First-principles data

When 2H-stacked WSe₂ (P63/mmc) in which oxygen substitutes for 2.08% of the selenium atoms (impurity density 6.7×10²⁰ cm⁻³) (layered bulk, neutral dopants in a periodic supercell, undoped r2SCAN+rVV10 lattice parameters, without SOC) is calculated with LAK on r2SCAN+rVV10 geometries (remark: the same calculation in HSE06 missed its lab check), the calculated change in the band gap on doping (between the host-like band edges) is -0.001 eV. When As-doped ZnSe (F-43m, 6.9×10²⁰ cm⁻³, 3.12% of Se sites substituted) (periodic charge-neutral doping, pristine r2SCAN lattice constants, SOC not included) is calculated with LAK on r2SCAN geometries (remark: the same calculation in HSE06 missed its lab check), the calculated change in the band gap on doping (between the host-like band edges) is -0.128 eV. We ran r2SCAN on r2SCAN+rVV10 geometries on 2H-stacked WS₂ (P63/mmc) in which chlorine substitutes for 1% of the sulfur atoms (impurity density 3.7×10²⁰ cm⁻³) (bulk van der Waals crystal, ordered neutral dopants, lattice fixed at undoped-host r2SCAN+rVV10 values, m (Cs) site, without spin-orbit coupling) (remark: not checked against measurements; another form is close in energy, and other methods may prefer it; other states lie between the host-like edges) and found that its calculated change in the band gap on doping (between the host-like band edges) is -0.023 eV. We ran TASK on r2SCAN geometries on BP (F-43m) with a substitutional tellurium concentration of 2.7×10²¹ cm⁻³ (6.25% of the phosphorus sublattice) (periodic charge-neutral doping, pristine r2SCAN lattice constants, SOC not included) (remark: the same calculation in HSE06 missed its lab check) and found that its calculated change in the band gap on doping (between the host-like band edges) is -0.098 eV.